Computed values

Calculations on VAgRb2Se4 (Fddd, no. 70) with r2SCAN+rVV10 yield a theoretical smallest direct gap of 1.38 eV.